DFT results

[ωB97M-V/C-PCM//B3LYP-D4] Ga–As bond cleavage in GaCl2(H2O)-AsH2 (a cluster model of GaAs) by HCl in aqueous solution, 3 further explicit waters, etchant at 1 mol/L, its parts already together, a path on which the metal first binds the new group (remark: this method missed its lab check; the change with temperature is unreliable; the metal has fewer neighbors than in many solids, so may react far more easily than its film; the metal may hold too few waters; ωB97M-V's barriers on metals are below measured ones): log10 of the reaction rate per bond in 1/s from the Eyring equation at 80 °C with the preassociated etchant complex at 1 M = 4.3
[RPBE on rescaled r2SCAN geometries] Rh (space group Fm-3m), interstitial N, under 1 bar each of NH3 and H2, if no compound forms (remark: the same calculation in r2SCAN missed its lab check on heats of solution): log₁₀ solubility of N (N/host atomic ratio) at 100 °C = -31.7, log₁₀ solubility of N (N/host atomic ratio) at 400 °C = -17.0, log₁₀ solubility of N (N/host atomic ratio) at 800 °C = -9.9
[scalar-relativistic Hartree-Fock] single gas-phase pair of neutral Mg and As atoms, lowest electronic state found, relative to the separate atoms (remark: not checked against measurements): pair potential V(r) at r = 1.8 Å = 4.649 eV, pair potential V(r) at r = 2 Å = 2.034 eV, pair potential V(r) at r = 2.2 Å = 0.594 eV, pair potential V(r) at r = 2.4 Å = -0.014 eV
[r²SCAN] diamond cubic elemental silicon (space group Fd-3m), complex formed by substitutional Ge and interstitial N, charge +1, Cs symmetry, local vibrational mode: the highest of 2, mainly a stretch of Si-N: fractional contribution of the defect's nitrogen atom to the kinetic energy of the mode = 0.71, kinetic energy distribution (KED) fraction for one silicon atom 1.70 Å from the defect's nitrogen = 0.27, vibration angle of the defect's N atom from a ⟨100⟩ direction = 17 deg